Calculated properties

the orthorhombic HfZn2Ga2 (001) surface (Cmcm) (film 7.7 angstroms in thickness) was studied in hybrid DFT (HSE06), where its E_vac − EF equals 4.34 eV.

Within DFT (r2SCAN), Te substituting for Al in chalcopyrite CuAlS2 (I-42d) (1 in 8) (remark: doubtful) is found to have a total spin magnetic moment of the cell of 0.333 μ_B and a maximum site-projected spin moment of 0.077 μ_B.

rhombohedral Cs4RbCuSb2 (R-3m) was studied in optB88-vdW, where its formation enthalpy equals -0.53 eV/atom.

the orthorhombic V4NiGa (100) surface (Cmmm) (film 5.9 angstroms in thickness) was studied in SevenNet-0 (machine-learned potential), where its surface energy γ equals 2.36 J/m².

A neutral Sn vacancy in Al2SnO5 (Cmcm) (48-atom cell, from the pure elements) was studied in SevenNet-0 (machine-learned potential), where its ΔEf equals 9.06 eV.

Neutral antisite zinc on the cobalt sublattice (Zn(Co)) in orthorhombic CoZnSnO4 (Imma) (28-atom supercell) was studied in DFT-PBEsol, where its density of states N(E) averaged over approximately EF ± 0.4 eV equals 0.341 states/eV per atom, its electron spin polarization in an energy window around EF equals -83.48 %, its total spin magnetic moment of the cell equals 9.064 μ_B and its maximum site-projected spin moment equals 2.534 μ_B.

Neutral fluorine in an interstitial position (F(i)) in monoclinic MgCd2Zn3S6 (Cm) (pure-element reservoirs, 36-atom supercell) was studied in DFT (LDA) (remark: doubtful: it includes the strain energy of another functional's geometry), where its ΔEf equals -2.38 eV.

An atomically thin sheet of monoclinic TaWS3Se (Cm) (1L) was studied in r2SCAN+D3(BJ) (remark: doubtful), where its E_vac − EF equals 5.95 eV.